Simulation summary

Task: estimate the PET-MAD-S 1.6 (machine-learned potential) result for hexagonal BaCuBi (space group P-6m2).
Answer: elastic constant C44 24.77 GPa, Poisson's ratio (Hill average) 0.247, longitudinal speed of sound in a polycrystal 3.357 km/s, transverse speed of sound in a polycrystal 1.946 km/s and elastic Debye temperature 205.2 K